Calculations on the (110) face of orthorhombic IrRh (Pmmn, No. 59) (film thickness 11.0 Å) with rev-vdW-DF2 yield an electron work function of 5.66 eV.